GGA-PBEsol gives Pt$_{2}$Cu$_{2}$InSn intermetallic in I4mm, tetragonal an enthalpy of formation of -0.3 eV per atom.